Calculated properties

At the HSE06 level, the (010) monoclinic La1 O4 Sr1 surface (Cm) (8.1 Å thick) (remark: doubtful) shows a calculated energy gap of 0.25 eV. According to r2SCAN+D3(BJ)-ATM, a nanosheet of orthorhombic Mo1 S1 Te1 (Pmmn) (2 ML) has a calculated minimum direct energy gap of 1.201 eV. At the r2SCAN level, the (010) orthorhombic Al1 Y2 surface (Pnma) (10.1 Å thick) shows a γ<sub>surf</sub> of 1.18 J m⁻². At the r2SCAN level, a Te-on-P substitution (next to 2 P and 2 W) in monoclinic P4 W1 (C2/c) (1 of 24 replaced) shows an a-axis length of 5.365 Å, a cell parameter along the b axis of 11.20 Å, a lattice parameter c of 6.027 Å, an average distance from the dopant site to its 4 nearest neighbors of 2.564 Å and a relative change in volume per atom of 3.398 %. At the MACE-MPA-0 (machine-learned potential) level, the (010) surface of Ca6SeTe5 (C2/m) (6.6 Å film) shows a γ<sub>surf</sub> of 0.62 J m⁻². At the HSEsol level, a Hg-on-Al substitution (next to 8 Al and 3 Mn) in gamma2-Mn<sub>5</sub>Al<sub>8</sub> (R3m) (1 of 16 replaced) shows a density of states N(E) averaged over approximately E<sub>F</sub> ± 0.4 eV of 0.383 states/eV per atom, a near-E<sub>F</sub> spin polarization of -18.46 %, a cell spin magnetic moment of 34.93 μ_B and a highest spin moment of any atom of 3.862 μ_B. According to HSE06, a neutral missing Ir atom (site 2 of 4) in tetragonal Ir9 Ni1 V2 (P4/mmm) (simulation box of 48 atoms) has a density of states N(E) averaged over approximately E<sub>F</sub> ± 0.4 eV of 0.602 states/eV per atom. At the r2SCAN level, the (110) tetragonal Mg1 Rh1 Zr2 surface (P4mm) (4.6 Å thick) shows an electron work function of 3.61 eV. At the HISS level, neutral B at an interstitial site in hexagonal Ir3 La1 Zn2 (P6/mmm) (simulation box of 36 atoms) shows a density of states N(E) averaged over approximately E<sub>F</sub> ± 0.4 eV of 0.393 states/eV per atom. According to HSE06, a Hg-on-Al substitution (site 2 of 3) in monoclinic ordered Ga<sub>0.5</sub>Al<sub>0.5</sub>P (C2) (1 of 9 replaced) (remark: doubtful: it includes the strain energy of another functional's geometry) has an energy of substitution of 2.89 eV. According to B1WC, a neutral K self-interstitial in monoclinic Al1 K1 S2 (C2) (simulation box of 32 atoms) has a calculated maximum bandgap in the neighbourhood of the Fermi energy of 3.502 eV and a highest spin moment of any atom of 0.010 μ_B. According to LDA, the (11-20) hexagonal C2 Ge1 In1 Sc4 surface (P-6m2) (6.6 Å thick) has a calculated energy gap of 0.00 eV. At the SG4 level, the (010) surface of Sr2YSbO6 (P21/c) (11.7 Å film) shows a calculated energy gap of 2.45 eV. According to HSE06, the (101) tetragonal Mg1 N2 Ta1 surface (I4<sub>1</sub>/amd) (7.7 Å thick) (remark: doubtful) has an electron work function of 2.28 eV. According to r2SCAN+rVV10, a Mn-on-Ta substitution (site 2 of 2) in 6R-tantalum(IV) selenide (1 of 8 replaced) has an energy of substitution of 1.20 eV. According to r2SCAN, neutral N at an interstitial site in tetragonal B1 Nb1 V1 (I4/mmm) (30-atom cell, chemical potentials of the pure elements) has an energy of formation of 0.72 eV. At the LDA level, orthorhombic ordered Ta<sub>0.5</sub>Nb<sub>0.5</sub>Mo (Cmm2) shows a density of states N(E) averaged over approximately E<sub>F</sub> ± 0.2 eV of 0.686 states/eV per atom and a mean magnitude of the group velocity on the Fermi surface of 5.923 10⁵ m/s. According to DD-r2SCANH+SOC, cubic C3 Sc4 (I-43d) has a calculated energy gap of 0.88 eV. At the PET-MAD-S 1.6 (machine-learned potential) level, a neutral missing Mg atom in cubic Ga1 Mg1 Pd1 Rh1 (F-43m) (32-atom cell, chemical potentials of the pure elements) shows an energy of formation of 1.71 eV. According to MS0, rhombohedral Ir1 Mg4 Rh3 (R-3m) has a density of states N(E) averaged over approximately E<sub>F</sub> ± 0.4 eV of 0.676 states/eV per atom. According to r2SCAN+D3(BJ), a S-on-Cl substitution (site 2 of 3) in monoclinic Bi1 Cl6 Y1 (C2) (1 of 24 replaced) has an a-axis length of 6.906 Å, a cell parameter along the b axis of 12.01 Å, a lattice parameter c of 6.356 Å, an average distance from the dopant site to its 2 nearest neighbors of 2.739 Å and a relative change in volume per atom of -0.474 %. At the HSE06 level, a neutral Se-on-Te antisite defect in orthorhombic Cu2 Hg1 Se2 Sn1 Te2 (Fmm2) (simulation box of 32 atoms) shows a density of states N(E) averaged over approximately E<sub>F</sub> ± 0.4 eV of 0.049 states/eV per atom. According to r2SCAN+D3(BJ)-ATM, the (11-20) rhombohedral ordered Cd<sub>0.4</sub>Zn<sub>0.6</sub>Se surface (R3m) (8.2 Å thick) has an electron affinity χ of 3.88 eV. At the PBEsol level, a Cd-on-Si substitution (site 2 of 2) in orthorhombic silicon(IV) oxide (Ibam) (doped with 8.33% cadmium) shows a cell spin magnetic moment of 2 μ_B and a highest spin moment of any atom of 0.332 μ_B. At the r2SCAN+D3(BJ) level, a sheet of CdCl2 (R-3m) (1 layer) shows an electron affinity χ of 3.68 eV. According to SG4, the (010) surface of BaSn2Te3 (P-1) (7.0 Å film) has an IP of 4.89 eV. According to PBEsol, the (111) cubic uranium trialuminide surface (Pm-3m) (9.7 Å thick) (remark: not the ground state; doubtful) has an average distance from each atom to its closest neighbor of 2.881 Å, a film thickness measured between the outermost atomic centers of 7.178 Å and a shortest interatomic contact of 2.795 Å. According to LDA, the (010) surface of CoAsS (Pca21) (11.0 Å film) (remark: doubtful: it includes the strain energy of another functional's geometry) has a γ<sub>surf</sub> of 1.65 J m⁻². At the SevenNet-l3i5 (machine-learned potential) level, Si substituting for Sb (site 3 of 3) in In6AsSb5 (P-1) (1 in 10) shows an energy of substitution of 0.83 eV. At the LDA level, Cl substituting for Se (site 2 of 3) in ZrMoSe3Te (P3m1) (1 in 12) shows a density of states N(E) averaged over approximately E<sub>F</sub> ± 0.4 eV of 0.592 states/eV per atom. According to r2SCAN, rhombohedral Hf1 S8 Sn3 (R-3m) has a volumetric mass density of 4.643 g/cm^3, an average distance from each atom to its closest neighbor of 2.567 Å, an a-axis length of 7.381 Å, a lattice parameter c of 17.99 Å, an average distance between Sn and its 6 nearest neighbours of 2.577 Å and an average distance between Hf and its 6 nearest neighbours of 2.564 Å. At the PBEsol level, a Co-on-Al substitution in cubic manganese aluminum (Pm-3m) (1 of 16 replaced) shows a density of states N(E) averaged over approximately E<sub>F</sub> ± 0.4 eV of 0.962 states/eV per atom, a near-E<sub>F</sub> spin polarization of -67.02 %, a cell spin magnetic moment of 32.65 μ_B and a highest spin moment of any atom of 2.090 μ_B.